formula, system, method, remark, log10 of the uptake rate on Mo(110) over that on SiO2 (150 °C), log10 of the uptake rate on Mo(110) over that on SiO2 (250 °C), log10 of the uptake rate on Mo(110) over that on SiO2 (350 °C)
bare Mo(110) versus amorphous SiO2 with 4.1 OH per nm², "initial uptake of dicarbonyl(methylcyclopentadienyl)(nitrosyl)molybdenum after the inhibitor acetylacetone (enol) (100 Pa; a full layer wherever it stays), precursor at 10 Pa", transition-state theory on rev-vdW-DF2//r2SCAN+rVV10 (no better than guessing on published processes), "this method missed its lab check on sticking probabilities; first steps on ideal surfaces, not a film's selectivity; one patch of a glass that a learned potential made; the slab has a lower form; this approach missed its lab check on selectivity; uptake on Mo(110) is rough", -15.7, -13.3, -11.7